Computed values

With LAK + Landauer transport, we obtain for interstitial O at the asymmetric 22° grain boundary (10 -9 -1 7)/(5 -11 6 7) in hcp Ru (site ranked 129 of 136 from the most stable by a learned potential, 0.84 solute atoms per nm²) (remark: the same calculation in r2SCAN missed its lab check on pure metals' clean boundaries; the solute changed the boundary's structure) a specific resistance added to the clean boundary's of 0.063 fΩ m², a specific resistance of 0.727 fΩ m², a mean electron reflection probability (incident from the (10 -9 -1 7) grain) of 53.1 %, a mean electron reflection probability (incident from the (5 -11 6 7) grain) of 54.2 % and a Landauer conductance per area of 0.7378 ×10¹⁵ S/m². Calculations on Zn at the Σ17 (530)[001] symmetric tilt grain boundary in bcc Mo (substituting for Mo, 1.15 solute atoms per nm²) with LAK + Landauer transport (remark: the same calculation in r2SCAN missed its lab check on pure metals' clean boundaries; may not be converged) yield a specific resistance added to the clean boundary's of -0.046 fΩ m², a specific resistance of 0.890 fΩ m², a mean electron reflection probability of 50.7 % and a Landauer conductance per area of 0.5692 ×10¹⁵ S/m². Calculations on N at the Σ3 (111)[1-10] symmetric tilt grain boundary (coherent twin) in fcc Cu (interstitial, 6.02 solute atoms per nm²) with PBEsol + Landauer transport (remark: the same calculation in r2SCAN missed its lab check on pure metals' clean boundaries; may not be converged) yield a specific resistance added to the clean boundary's of 0.893 fΩ m², a specific resistance of 0.920 fΩ m², a mean electron reflection probability of 50.6 % and a Landauer conductance per area of 0.5504 ×10¹⁵ S/m².